First-principles data

Ti2Zn2GaAl (space group P-6m2) by r²SCAN => reflectance dip wavelength 480 nm, dip reflectivity R_dip 39 %
TiNbNi (space group Ima2) by r²SCAN => reflectance dip wavelength 390 nm, dip reflectivity R_dip 53 %
LuAu2 (space group I4/mmm) by r²SCAN => reflectance dip wavelength 420 nm, dip reflectivity R_dip 36 %
TaNbGaB (space group P-3m1) by r²SCAN => reflectance dip wavelength 480 nm, dip reflectivity R_dip 44 %
Sc2Pt2Zn (space group Immm) by r²SCAN => reflectance dip wavelength 400 nm, dip reflectivity R_dip 37 %
YNiZn11 (space group C2/m) by r²SCAN => reflectance dip wavelength 550 nm, dip reflectivity R_dip 57 %
Sr2Ag3Ga4Al (space group P-4m2) by r²SCAN => reflectance dip wavelength 420 nm, dip reflectivity R_dip 46 %
WCoNi2 (space group I-4m2) by r²SCAN => reflectance dip wavelength 700 nm, dip reflectivity R_dip 56 %
MgZr2 (space group Cmcm) by r²SCAN => reflectance dip wavelength 550 nm, dip reflectivity R_dip 55 %
MgAg6Zn5 (space group Immm) by r²SCAN => reflectance dip wavelength 530 nm, dip reflectivity R_dip 57 %
La3PdSn3Ge2 (space group P-62m) by r²SCAN => reflectance dip wavelength 480 nm, dip reflectivity R_dip 50 %
Mg3CuGa2 (space group Ibam) by r²SCAN => reflectance dip wavelength 720 nm, dip reflectivity R_dip 64 %
ordered Hf0.2Zr0.8Ru (space group P4/mmm) by r²SCAN => reflectance dip wavelength 460 nm, dip reflectivity R_dip 48 %
YIr3Si2 (space group Imma) by r²SCAN => reflectance dip wavelength 670 nm, dip reflectivity R_dip 44 %
Pr2Zn17 (space group R-3m) by r²SCAN => reflectance dip wavelength 650 nm, dip reflectivity R_dip 59 %
ScCo2SiB (space group I4mm) by r²SCAN => reflectance dip wavelength 450 nm, dip reflectivity R_dip 40 %
PdCuAuIn (space group F-43m) by r²SCAN => reflectance dip wavelength 420 nm, dip reflectivity R_dip 26 %
Ba2NiZn3Ge4 (space group P-4m2) by r²SCAN => reflectance dip wavelength 630 nm, dip reflectivity R_dip 48 %
ZrPt2Zn3 (space group P6/mmm) by r²SCAN => reflectance dip wavelength 540 nm, dip reflectivity R_dip 49 %
MnFe2Rh (space group I-4m2) by r²SCAN => reflectance dip wavelength 400 nm, dip reflectivity R_dip 56 %
V8Os (space group I4/mmm) by r²SCAN => reflectance dip wavelength 440 nm, dip reflectivity R_dip 53 %
ZrRuIrGa (space group F-43m) by r²SCAN => reflectance dip wavelength 480 nm, dip reflectivity R_dip 42 %
ThNiAl4Si2 (space group P4/mmm) by r²SCAN => reflectance dip wavelength 630 nm, dip reflectivity R_dip 55 %
Sc4MnRh5 (space group P4/mmm) by r²SCAN => reflectance dip wavelength 420 nm, dip reflectivity R_dip 33 %